{"formula": "Cd4SeSPo2", "sg": "I-4", "xc": "rVV10", "mixing energy relative to Cd2SPo and Cd2SePo in the I-42d structure [meV per atom]": 0.525}